Relaxed structures from a DFT study of N on As's site at the As core of the perfect 60° dislocation in GaAs (F-43m)

They can include metastable forms and reference structures, such as a clean host or a free molecule. Learned potentials proposed many of the starting structures, and made any amorphous part.

The defect in the dipole's cell (As287Ga288N, charge -2), relaxed in r2SCAN:
576
Lattice="18.9511 -19.7375 -0.8986 22.6495 19.7375 0.508 0 0 16.0337" pbc="T T T"
As 24.809 -0.429 -0.229
As 23.008 -3.707 0.006
Ga 18.318 -2.884 -0.004
Ga 25.316 -2.867 0.007
Ga 23.177 -6.169 0.138
As 16.079 -3.747 0.081
As 20.656 -16.857 0.204
Ga 23.032 -16.023 0.202
As 23.19 -13.557 0.233
As 25.605 -10.273 0.23
Ga 20.924 -9.45 0.219
As 20.869 -6.99 0.158
As 27.957 -6.917 0.205
Ga 16.257 -6.185 0.218
As 30.344 -3.433 0.179
Ga 16.126 -16.033 0.262
As 16.276 -13.578 0.322
Ga 25.552 -12.762 0.255
Ga 18.578 -12.738 0.261
As 18.62 -10.283 0.262
Ga 27.951 -9.433 0.274
Ga 30.301 -5.981 0.282
Ga 11.566 -2.843 0.296
Ga 14.062 -9.477 0.384
As 14.003 -7.054 0.387
As 11.782 -10.293 0.509
Ga 32.885 -2.736 0.497
Ga 9.496 -6.352 0.618
As 7.179 -7.031 0.724
As 9.481 -3.962 0.747
As 40.46 -0.434 0.655
As 33.531 -0.316 0.716
Ga 35.935 0.44 0.672
As 36.47 2.867 0.832
Ga 5.215 -2.84 0.866
As 5.851 -0.434 1.029
Ga 1.231 0.442 1.04
Ga 32.13 3.96 1.009
Ga 34.439 7.036 0.959
Ga 8.325 0.341 1.063
As 32.126 6.353 1.063
As 8.829 2.775 1.157
As 29.892 3.112 1.169
Ga 29.819 10.294 1.165
Ga 11.332 3.477 1.303
As 11.31 6.014 1.265
Ga 13.647 6.92 1.341
Ga 27.559 7.085 1.255
As 13.657 9.44 1.283
As 27.525 9.507 1.266
Ga 25.343 13.599 1.34
Ga 25.443 3.743 1.414
As 18.392 6.139 1.417
As 25.31 6.192 1.358
Ga 20.7 6.976 1.41
As 20.667 9.439 1.382
Ga 16 10.269 1.355
Ga 22.972 10.283 1.355
As 23.038 12.742 1.381
As 16.068 12.756 1.357
Ga 18.427 13.557 1.399
As 25.538 16.052 1.414
As 14.336 -0.569 1.521
As 16.224 2.818 1.478
As 23.204 2.862 1.51
Ga 18.533 3.673 1.499
As 18.637 16.021 1.456
Ga 21.01 16.868 1.466
Ga 16.588 0.367 1.637
As 21.345 -0.44 1.748
Ga 23.604 0.42 1.733
As 28.269 -0.354 1.779
As 19.508 -3.715 2.02
Ga 21.785 -2.88 1.98
Ga 30.283 0.88 2.029
As 26.602 -3.652 2.053
Ga 14.904 -2.926 2.07
Ga 28.954 -2.761 2.119
Ga 19.542 -16.022 2.216
Ga 22.039 -12.732 2.238
As 22.091 -10.267 2.225
Ga 24.421 -9.45 2.224
As 17.413 -7.011 2.22
As 24.386 -6.975 2.158
Ga 19.692 -6.169 2.155
Ga 26.714 -6.13 2.184
As 17.208 -16.88 2.252
As 19.71 -13.563 2.258
Ga 15.176 -12.731 2.342
As 29.118 -10.311 2.299
Ga 17.478 -9.457 2.27
As 31.479 -6.884 2.316
As 12.685 -3.768 2.309
As 15.194 -10.294 2.369
Ga 12.837 -6.2 2.374
Ga 10.637 -9.522 2.535
Ga 33.858 -6.118 2.457
As 34.03 -3.638 2.505
As 10.611 -7.122 2.596
Ga 36.464 -2.863 2.568
As 37.002 -0.433 2.666
Ga 39.377 0.42 2.667
Ga 6.081 -6.199 2.753
Ga 8.473 -3.08 2.795
Ga 32.576 0.713 2.761
As 6.172 -3.766 2.857
Ga 35.459 3.779 2.858
As 35.537 6.205 2.941
As 2.336 -0.412 3.023
Ga 4.734 0.432 3.034
As 33.168 3.076 2.98
As 9.112 -0.727 3.104
As 5.216 2.869 3.101
Ga 30.99 7.115 3.091
As 30.963 9.519 3.146
Ga 7.649 3.634 3.155
Ga 28.761 3.907 3.187
As 7.759 6.121 3.168
As 28.71 6.318 3.242
As 12.664 2.708 3.332
Ga 10.136 6.901 3.251
Ga 12.489 10.326 3.268
Ga 26.393 10.313 3.285
As 26.432 12.749 3.329
As 26.593 2.915 3.423
Ga 14.977 3.638 3.445
As 14.875 6.122 3.37
As 21.875 6.158 3.419
Ga 17.202 6.966 3.409
Ga 24.155 7.007 3.366
As 17.18 9.442 3.368
As 24.112 9.458 3.352
Ga 19.509 10.265 3.386
As 19.579 12.73 3.4
Ga 21.908 13.569 3.394
Ga 24.457 16.898 3.431
Ga 13.162 0.237 3.467
As 19.751 2.855 3.527
Ga 22.029 3.699 3.498
As 22.119 16.027 3.456
As 17.852 -0.447 3.699
Ga 20.122 0.405 3.703
Ga 27.039 0.496 3.733
As 24.809 -0.428 3.778
As 23.008 -3.706 4.013
Ga 18.315 -2.876 3.997
Ga 25.316 -2.867 4.014
Ga 23.177 -6.169 4.147
As 16.081 -3.756 4.084
As 20.656 -16.858 4.21
Ga 23.03 -16.026 4.211
As 23.191 -13.559 4.241
As 25.605 -10.271 4.24
Ga 20.925 -9.451 4.227
As 20.869 -6.991 4.166
As 27.957 -6.916 4.215
Ga 16.256 -6.194 4.223
As 30.345 -3.432 4.188
Ga 16.127 -16.035 4.27
As 16.277 -13.579 4.329
Ga 25.552 -12.76 4.267
Ga 18.579 -12.739 4.27
As 18.621 -10.284 4.269
Ga 27.952 -9.432 4.285
Ga 30.302 -5.98 4.292
Ga 14.055 -9.459 4.376
As 13.989 -7.029 4.361
Ga 11.658 -3.023 4.407
As 11.167 -0.648 4.434
As 11.781 -10.292 4.516
Ga 32.886 -2.736 4.506
Ga 9.472 -6.366 4.626
As 7.161 -7.048 4.734
As 40.467 -0.434 4.657
As 33.533 -0.317 4.725
Ga 35.939 0.439 4.681
As 9.481 -3.984 4.751
As 36.471 2.867 4.84
Ga 5.179 -2.851 4.885
Ga 1.242 0.441 5.035
Ga 32.129 3.961 5.017
Ga 34.439 7.038 4.967
As 5.739 -0.439 5.072
Ga 8.156 0.344 5.066
As 32.125 6.355 5.071
As 8.829 2.753 5.153
As 29.892 3.112 5.178
Ga 29.812 10.281 5.174
Ga 11.361 3.459 5.299
As 11.315 6.008 5.272
Ga 27.555 7.079 5.263
As 13.658 9.449 5.293
As 27.519 9.5 5.274
Ga 25.441 3.74 5.422
As 18.402 6.153 5.426
As 25.307 6.188 5.366
Ga 13.65 6.931 5.352
Ga 20.708 6.983 5.42
As 20.67 9.445 5.391
Ga 16.003 10.275 5.365
Ga 22.973 10.284 5.364
As 23.032 12.741 5.39
As 16.069 12.762 5.366
Ga 18.429 13.561 5.407
Ga 25.335 13.595 5.35
As 25.513 16.046 5.427
As 16.249 2.838 5.487
As 23.202 2.861 5.518
Ga 18.55 3.688 5.511
As 18.64 16.023 5.463
Ga 21.013 16.869 5.471
As 14.452 -0.535 5.578
Ga 16.678 0.391 5.685
Ga 23.6 0.419 5.738
As 21.34 -0.439 5.751
As 28.266 -0.353 5.789
As 19.506 -3.714 6.022
Ga 21.783 -2.878 5.986
Ga 30.281 0.879 6.037
As 26.6 -3.651 6.062
Ga 14.933 -2.928 6.078
Ga 28.952 -2.76 6.128
Ga 19.543 -16.025 6.225
Ga 22.04 -12.735 6.247
As 22.09 -10.269 6.234
Ga 24.421 -9.45 6.235
As 17.411 -7.013 6.227
As 24.385 -6.975 6.168
Ga 19.69 -6.168 6.16
Ga 26.713 -6.13 6.194
As 17.21 -16.881 6.261
As 19.711 -13.565 6.266
Ga 15.174 -12.725 6.343
As 29.119 -10.314 6.308
Ga 17.477 -9.459 6.277
As 31.48 -6.882 6.325
As 15.189 -10.286 6.365
Ga 12.87 -6.269 6.407
As 12.754 -3.859 6.391
Ga 10.635 -9.524 6.544
Ga 33.859 -6.116 6.467
As 34.032 -3.637 6.514
As 10.613 -7.126 6.6
Ga 36.467 -2.862 6.576
As 37.009 -0.433 6.674
Ga 39.387 0.418 6.675
Ga 6.074 -6.206 6.763
Ga 8.467 -3.091 6.795
Ga 32.576 0.713 6.768
As 6.166 -3.775 6.861
Ga 35.459 3.779 6.865
As 35.536 6.205 6.948
As 2.295 -0.412 7.046
As 33.167 3.076 6.988
As 9.062 -0.726 7.093
Ga 4.668 0.441 7.074
As 5.211 2.867 7.113
Ga 30.988 7.111 7.1
Ga 7.655 3.624 7.154
Ga 28.759 3.905 7.196
As 7.761 6.114 7.175
As 30.961 9.514 7.155
As 12.671 2.708 7.34
As 28.708 6.315 7.251
Ga 10.14 6.897 7.256
Ga 12.489 10.329 7.278
Ga 26.391 10.31 7.294
As 26.426 12.746 7.339
As 26.59 2.914 7.432
As 14.876 6.124 7.378
As 21.878 6.16 7.429
Ga 17.203 6.969 7.417
Ga 24.157 7.007 7.376
As 17.181 9.445 7.378
As 24.111 9.458 7.361
Ga 19.509 10.266 7.395
As 19.577 12.731 7.409
Ga 21.904 13.569 7.405
Ga 24.443 16.894 7.448
Ga 13.147 0.242 7.46
As 19.759 2.859 7.539
Ga 14.987 3.64 7.452
Ga 22.034 3.703 7.509
As 22.109 16.026 7.468
As 17.895 -0.444 7.735
Ga 20.153 0.412 7.727
Ga 27.033 0.493 7.742
As 24.8 -0.428 7.788
As 23.004 -3.705 8.021
Ga 18.333 -2.878 8.011
Ga 25.313 -2.866 8.022
As 16.099 -3.753 8.098
As 20.655 -16.858 8.223
Ga 23.031 -16.028 8.224
As 25.605 -10.277 8.249
Ga 20.923 -9.45 8.234
As 20.865 -6.989 8.174
As 27.957 -6.919 8.223
Ga 16.264 -6.194 8.234
Ga 23.174 -6.168 8.155
As 30.345 -3.433 8.196
Ga 16.126 -16.032 8.277
As 16.274 -13.575 8.334
As 23.191 -13.561 8.252
Ga 25.554 -12.768 8.276
Ga 18.578 -12.739 8.277
As 18.618 -10.283 8.277
Ga 27.952 -9.436 8.294
Ga 30.301 -5.981 8.301
Ga 14.066 -9.487 8.393
As 14.011 -7.067 8.392
Ga 11.646 -3.025 8.414
As 11.139 -0.654 8.409
As 11.782 -10.294 8.524
Ga 32.886 -2.735 8.514
Ga 9.474 -6.374 8.632
As 7.161 -7.052 8.741
As 40.461 -0.434 8.676
As 33.535 -0.316 8.732
Ga 35.941 0.439 8.688
As 9.474 -3.993 8.754
As 36.471 2.867 8.848
Ga 5.178 -2.856 8.892
Ga 32.129 3.959 9.025
Ga 34.438 7.036 8.975
As 5.721 -0.441 9.082
Ga 8.134 0.333 9.073
Ga 1.232 0.442 9.067
As 32.125 6.352 9.08
As 8.825 2.74 9.159
As 29.891 3.111 9.185
Ga 29.81 10.278 9.183
Ga 11.36 3.448 9.31
As 11.315 6.001 9.28
Ga 27.555 7.078 9.272
As 13.657 9.447 9.302
As 27.517 9.498 9.283
Ga 25.44 3.739 9.433
As 18.4 6.152 9.435
As 25.306 6.187 9.377
Ga 13.648 6.928 9.359
Ga 20.706 6.982 9.429
As 20.668 9.444 9.4
Ga 16.002 10.274 9.374
Ga 22.972 10.283 9.373
As 23.03 12.74 9.4
As 16.068 12.761 9.376
Ga 18.428 13.56 9.418
Ga 25.332 13.593 9.361
As 25.511 16.044 9.437
As 16.246 2.835 9.497
As 23.2 2.861 9.53
Ga 18.546 3.686 9.52
As 18.637 16.023 9.475
Ga 21.009 16.868 9.486
As 14.445 -0.54 9.581
Ga 16.671 0.387 9.694
As 21.338 -0.438 9.78
As 28.266 -0.354 9.795
Ga 23.599 0.419 9.757
As 19.511 -3.713 10.039
Ga 21.787 -2.878 10
Ga 30.282 0.877 10.039
As 26.6 -3.652 10.069
Ga 14.935 -2.927 10.085
Ga 28.952 -2.761 10.134
Ga 19.542 -16.022 10.236
As 22.089 -10.267 10.241
Ga 24.42 -9.451 10.241
As 17.414 -7.012 10.241
As 24.384 -6.975 10.174
Ga 19.692 -6.168 10.172
Ga 26.713 -6.13 10.201
As 17.207 -16.878 10.269
As 19.709 -13.563 10.275
Ga 22.038 -12.733 10.255
As 29.119 -10.321 10.317
Ga 17.478 -9.459 10.288
As 31.479 -6.887 10.334
Ga 15.176 -12.733 10.357
As 15.195 -10.297 10.386
Ga 12.871 -6.277 10.414
As 12.758 -3.868 10.386
Ga 33.857 -6.119 10.477
As 34.031 -3.639 10.523
Ga 10.636 -9.527 10.552
As 10.613 -7.128 10.608
Ga 36.464 -2.863 10.587
As 37.003 -0.433 10.684
Ga 39.378 0.421 10.688
Ga 6.074 -6.207 10.77
Ga 8.466 -3.101 10.801
Ga 32.575 0.712 10.774
As 6.163 -3.777 10.871
Ga 35.458 3.778 10.874
As 33.167 3.075 10.996
As 35.536 6.205 10.957
As 9.055 -0.737 11.095
As 2.316 -0.414 11.067
Ga 4.708 0.429 11.113
As 5.213 2.863 11.125
Ga 30.989 7.111 11.109
Ga 7.654 3.607 11.162
Ga 28.76 3.905 11.204
As 7.762 6.102 11.186
As 30.962 9.513 11.163
As 28.708 6.315 11.259
Ga 10.139 6.887 11.265
Ga 12.488 10.323 11.288
Ga 26.389 10.308 11.303
As 26.425 12.743 11.347
As 12.661 2.7 11.359
As 26.592 2.913 11.441
As 14.872 6.121 11.386
As 21.873 6.156 11.439
Ga 17.199 6.964 11.426
Ga 24.153 7.004 11.385
As 17.179 9.441 11.387
As 24.108 9.455 11.37
Ga 19.507 10.264 11.405
As 19.577 12.729 11.419
Ga 21.905 13.568 11.416
Ga 13.182 0.24 11.489
Ga 14.973 3.637 11.458
Ga 22.026 3.698 11.521
As 22.112 16.026 11.479
Ga 24.448 16.896 11.46
As 19.747 2.855 11.552
Ga 20.12 0.407 11.748
Ga 27.038 0.494 11.75
As 17.848 -0.446 11.766
As 24.808 -0.429 11.798
As 23.008 -3.706 12.032
Ga 18.325 -2.877 12.022
Ga 25.316 -2.868 12.032
As 16.092 -3.752 12.11
As 20.655 -16.857 12.231
Ga 23.032 -16.024 12.232
Ga 20.924 -9.45 12.244
As 20.868 -6.99 12.184
As 27.956 -6.918 12.23
Ga 16.26 -6.192 12.246
Ga 23.176 -6.169 12.163
As 30.344 -3.434 12.204
Ga 16.126 -16.033 12.288
As 16.275 -13.578 12.348
As 23.19 -13.557 12.258
Ga 25.553 -12.765 12.279
Ga 18.578 -12.738 12.287
As 18.619 -10.283 12.288
As 25.605 -10.275 12.254
Ga 27.951 -9.434 12.299
Ga 30.301 -5.982 12.308
Ga 14.064 -9.482 12.406
As 14.006 -7.06 12.407
Ga 11.665 -3.051 12.413
As 11.155 -0.681 12.359
As 11.781 -10.293 12.534
Ga 32.885 -2.736 12.522
Ga 9.475 -6.374 12.641
As 7.164 -7.052 12.747
As 40.46 -0.433 12.684
As 33.531 -0.316 12.741
Ga 35.936 0.44 12.698
As 9.483 -3.993 12.759
Ga 5.185 -2.842 12.902
As 36.47 2.867 12.857
Ga 32.13 3.96 13.034
Ga 34.438 7.036 12.984
As 5.806 -0.449 13.114
Ga 1.231 0.442 13.072
As 32.125 6.353 13.089
Ga 8.308 0.282 13.171
As 8.832 2.734 13.174
As 29.892 3.112 13.194
Ga 29.812 10.278 13.191
Ga 11.327 3.433 13.324
As 11.312 5.99 13.291
Ga 27.555 7.078 13.28
As 13.655 9.437 13.312
As 27.519 9.499 13.291
Ga 25.441 3.74 13.441
As 18.391 6.141 13.444
As 25.307 6.187 13.384
Ga 13.641 6.913 13.371
Ga 20.699 6.976 13.439
As 20.665 9.438 13.409
Ga 15.998 10.267 13.384
Ga 22.97 10.281 13.383
As 23.033 12.738 13.41
As 16.067 12.755 13.385
Ga 18.426 13.557 13.427
Ga 25.337 13.593 13.37
As 25.52 16.044 13.447
As 16.221 2.821 13.506
As 23.202 2.86 13.537
Ga 18.529 3.675 13.534
As 18.637 16.02 13.484
Ga 21.01 16.868 13.494
As 14.329 -0.534 13.679
Ga 16.59 0.373 13.729
As 21.343 -0.441 13.78
As 28.268 -0.354 13.804
Ga 23.602 0.418 13.761
As 19.509 -3.715 14.047
Ga 21.785 -2.881 14.008
Ga 30.282 0.88 14.049
As 26.602 -3.652 14.078
Ga 14.914 -2.917 14.085
Ga 28.953 -2.761 14.143
Ga 19.542 -16.022 14.243
As 22.09 -10.267 14.25
Ga 24.421 -9.45 14.248
As 24.386 -6.975 14.183
Ga 19.692 -6.169 14.18
Ga 26.714 -6.13 14.209
As 17.208 -16.88 14.278
As 19.71 -13.562 14.283
Ga 22.039 -12.732 14.263
As 29.118 -10.315 14.323
Ga 17.478 -9.457 14.298
As 17.413 -7.011 14.25
As 31.479 -6.885 14.342
Ga 15.176 -12.73 14.367
As 15.193 -10.293 14.397
Ga 12.868 -6.268 14.432
As 12.746 -3.86 14.412
Ga 33.857 -6.119 14.483
As 34.03 -3.639 14.531
Ga 10.635 -9.526 14.563
As 10.614 -7.127 14.618
Ga 36.464 -2.862 14.594
As 37.001 -0.433 14.692
Ga 39.376 0.42 14.695
Ga 6.095 -6.189 14.777
Ga 8.509 -3.06 14.806
Ga 32.575 0.713 14.784
As 6.201 -3.752 14.869
Ga 35.459 3.779 14.883
As 33.167 3.076 15.005
As 35.536 6.205 14.966
As 2.317 -0.413 15.068
Ga 4.707 0.43 15.09
As 5.216 2.865 15.13
Ga 30.989 7.112 15.118
As 9.406 -0.764 15.211
Ga 7.657 3.623 15.167
Ga 28.76 3.906 15.213
As 7.76 6.114 15.191
As 30.962 9.515 15.173
As 28.709 6.316 15.268
Ga 10.137 6.896 15.267
Ga 12.488 10.325 15.294
Ga 26.397 10.317 15.311
As 12.547 2.58 15.381
As 26.593 2.914 15.449
As 14.837 6.054 15.395
As 21.877 6.158 15.446
Ga 17.172 6.927 15.435
Ga 24.157 7.009 15.393
As 17.165 9.415 15.395
As 24.115 9.46 15.378
Ga 19.496 10.249 15.413
As 19.572 12.719 15.427
As 26.443 12.755 15.355
Ga 21.902 13.563 15.423
Ga 12.752 0.045 15.53
Ga 14.912 3.539 15.474
Ga 22.03 3.7 15.526
As 22.114 16.023 15.487
Ga 24.451 16.895 15.466
As 19.753 2.854 15.555
As 17.868 -0.452 15.747
Ga 20.132 0.407 15.743
N 11.181 -1.016 15.814
Ga 27.039 0.494 15.758
